Calculated properties

PBEsol gives Sc solute atom at the Σ3 (111) symmetric tilt grain boundary about [1-10] in fcc Cu (A = 0.66 nm² per solute) (remark: the same calculation in r2SCAN missed its lab check) a ΔE$_{seg}$ for the most stable segregation site, bulk Cu substitutional reference (negative = attractive) of 0.05 eV.